Simulation summary

DFT (PBE) run on GaAlO3 (R-3), (0001) slab, 8.9-Å-thick slab finished: electron affinity = 3.08 eV
DFT-LDA run on WMoS3Se (Pm), free-standing 2D crystal, 3L (remark: doubtful) finished: electron affinity = 5.22 eV
PBE+D3 run on alpha-quartz germanium dioxide, (0001) slab, 9.5-Å-thick slab finished: electron affinity = 4.79 eV
DFT (PBE) run on SnGeC2, neutral C vacancy (V_{C}) (next to 2 Ge and 1 Sn) in a sheet, calculated in a cell of 32 atoms finished: electron affinity = 3.91 eV
hybrid DFT (HSE06) run on anatase HfO2 (I41/amd), (001) surface, 10.6 Å film finished: electron affinity = 1.83 eV; vs experiment: HfO2 (phase not stated): electron affinity 2.7 eV
DFT (PBEsol) run on potassium hydrosulfide (KHS) (P21/m), (010) slab, 12.2-Å-thick slab finished: electron affinity = 1.77 eV
vdW-DF2 run on SnGeO4 (Cmmm), (010) slab, 6.6-Å-thick slab finished: electron affinity = 6.78 eV
LAK run on ScGeBiTe4, sheet (remark: doubtful) finished: electron affinity = 4.92 eV